Calculated properties

We ran PBE+rVV10L on trigonal ordered PbSe₀.₅Te₀.₅ in No. 156 and found that its formation energy is -0.31 eV/atom.
When monoclinic YCN in No. 12 is calculated with PBEsol, the formation energy is -0.59 eV/atom.
We ran MACE-MPA-0 (machine-learned potential) on tetragonal MgAg₂SiTe₄ in No. 82 and found that its formation energy is -0.31 eV/atom.
We ran LDA on tetragonal silver chromium fluoride (AgCrF₃) in No. 140 (ferromagnetic order) and found that its formation energy is -1.81 eV/atom.
We ran rev-vdW-DF2 on WNbS2Te2 in P-6m2 and found that its formation energy is -0.56 eV/atom.
We ran PBE on Fe3CoNi8 in P2/m (remark: doubtful: it includes the strain energy of another functional's geometry) and found that its formation energy is -0.03 eV/atom.
When hexagonal ordered W₀.₅Mo₀.₅SeTe in No. 187 is calculated with LDA (remark: doubtful: it includes the strain energy of another functional's geometry), the formation energy is -0.35 eV/atom.
When monoclinic ordered Sn₀.₂₅Si₀.₅Ge₀.₂₅O₂ in No. 5 is calculated with LDA, the formation energy is -2.41 eV/atom.
We ran PET-OMat-S (machine-learned potential) on orthorhombic yttrium scandium aluminum nitride (YScAlN₃) in No. 44 and found that its formation energy is -1.47 eV/atom.
When Ag2CuSn in P-6m2 is calculated with LDA, the formation energy is 0.21 eV/atom.
When hexagonal molybdenum rhenium selenide (MoReSe₄) in No. 187 is calculated with rev-vdW-DF2, the formation energy is -0.38 eV/atom.
We ran r2SCAN on monoclinic intermetallic AuAgSn₃ in No. 5 and found that its formation energy is 0.05 eV/atom.